Simulation summary

r²SCAN run on Ca2NbN3 (C2/c) finished: heat of formation = -1.40 eV per atom